First-principles data

Sc4NiGa12 in Im-3m by DFT-r2SCAN => states at the Fermi level 0.23 per eV per atom
La2MgNi9 in R3m, rhombohedral by DFT-r2SCAN => mean Bader basin volume (La) 19.3 Å³, mean Bader basin volume (Mg) 6.2 Å³, mean Bader basin volume (Ni) 14.1 Å³
DyTiO3Cl in C2/m, monoclinic by DFT-r2SCAN => field gradient Vzz (Ti) 3.41 ×10²¹ V/m², field gradient's asymmetry (Ti) 0.71, quadrupole coupling size (Ti) 20.4 MHz, highest NQR line (Ti) 4.14 MHz, field gradient Vzz (Cl) 0.92 ×10²¹ V/m², field gradient's asymmetry (Cl) 0.79
LaHf5 in P-62m, hexagonal by DFT-r2SCAN => mean Bader basin volume (La) 24.3 Å³, mean Bader basin volume (Hf) 24.3 Å³
Ni4SnSe8 in F-43m by DFT-r2SCAN => band centre from the Fermi level (filled shells, Se 4p) -3.65 eV
CuAu12Zn3 in P4/mmm, tetragonal by DFT-r2SCAN => mean Bader basin volume (Cu) 11.6 Å³, mean Bader basin volume (Au) 18.2 Å³, mean Bader basin volume (Zn) 11.5 Å³
K3Pm3ZrS8 in R-3m by r2SCAN+rVV10 => distance to the next valence band 0.00 eV
Ba2DyWO6 in C2/m, monoclinic by r2SCAN+U => hole mass (normal to the ab plane) 2.8 m_e, hole mass (along b) 3.2 m_e, hole mass (along a) 47 m_e
BiMg2CrO6 in Cmcm, orthorhombic by r2SCAN+U => electron density of states mass 1.8 m_e, effective density of conduction states at 300 K 6e+19 per cm³, distance to the next conduction band of its spin 0.22 eV, distance to the conduction bottom of the other spin 0.90 eV, hole mass 3.0 m_e, hole density of states mass 2.3 m_e
Eu2YbNbO6 in P21/c, monoclinic by DFT-r2SCAN => net magnetic moment 1.30 μB/atom
FeSc2VO6 in P1, triclinic by r2SCAN+U => electrons per atom (filled shells, O 2p) 5.0, band centre from the valence band top (filled shells, O 2p) -3.95 eV
La5Ni2Al3 in Cmcm, orthorhombic by DFT-r2SCAN => nearest neighbours (Ni–Al) 2.45 Å, nearest neighbours (La–Ni) 2.74 Å, nearest neighbours (La–Al) 3.23 Å
RbCrV2O7 in P2/c, monoclinic by r2SCAN+U => electrons per atom (filled shells, Rb 4p) 6.0, band centre from the valence band top (filled shells, Rb 4p) -9.19 eV, electrons per atom (filled shells, Cr 3d) 4.0, band centre from the valence band top (filled shells, Cr 3d) -2.18 eV, electrons per atom (filled shells, V 3d) 2.9, band centre from the valence band top (filled shells, V 3d) -4.05 eV
IrPtGe6S2 in P-1, triclinic by DFT-r2SCAN => elastic constant (C45) -1.9 GPa, elastic constant (C46) -3.3 GPa, elastic constant (C56) 8.7 GPa
CuGa3As2Te2 in P-4m2, tetragonal by r2SCAN+rVV10 => shear modulus 35.8 GPa, Young's modulus 90.8 GPa, Poisson ratio 0.27, density 5.71 g/cm³, hydrostatic bulk modulus 65.7 GPa, universal anisotropy index 0.50
Nb5Ir4Zn in P4/mmm, tetragonal by DFT-r2SCAN (remark: metallic, and in good metals electrons carry most of the heat) => bulk over shear modulus 2.38, longitudinal sound speed 5.20 km/s, transverse sound speed 2.70 km/s, mean sound speed 3.02 km/s, Debye temperature 358 K, minimum lattice thermal conductivity 0.93 W/(m K)
Ti3Ni5 in P4/mmm, tetragonal by DFT-r2SCAN => unscreened plasma energy of free electrons 3.95 eV, least unscreened plasma energy over polarisations 2.44 eV, lowest plasmon 14.21 eV, sunlight absorbed by an opaque piece 46 %, daylight through a 10 nm film 16 %, width of hyperbolic range 0.00 eV
Li2PbTeO6 in R3, rhombohedral by r2SCAN + SOC => r2SCAN gap with the coupling 1.63 eV
Sr3Ir4Ga2 in C2/m, monoclinic by DFT-r2SCAN (remark: metallic, and in good metals electrons carry most of the heat) => bulk over shear modulus 2.69, longitudinal sound speed 3.78 km/s, transverse sound speed 1.89 km/s, mean sound speed 2.12 km/s, Debye temperature 223 K, minimum lattice thermal conductivity 0.52 W/(m K)
VFeB4 in P6/mmm, hexagonal by DFT-r2SCAN => states at the Fermi level per eV per atom of its element (V 3d) 0.35, states at the Fermi level per eV per atom of its element (Fe 3d) 0.34, states at the Fermi level per eV per atom of its element (B 2p) 0.043
Cs2HgCl2F2 in I4/mmm, tetragonal by r2SCAN+rVV10 => hole mass (in the ab plane) 1.8 m_e
Sr3Ga2NbO9 in P-3m1 by DFT-r2SCAN => largest spin moment within a sphere 0.25 μB
LaNi2Ga in R-3m, rhombohedral by DFT-r2SCAN => calculated band gap 0.00 eV
KMn(CO3)(PO4) in P21, monoclinic by r2SCAN+U => electron density of states mass 9.4 m_e, effective density of conduction states at 300 K 7.2e+20 per cm³, distance to the next conduction band of its spin 0.07 eV, hole mass 3.5 m_e, hole density of states mass 6.0 m_e, effective density of valence states at 300 K 3.7e+20 per cm³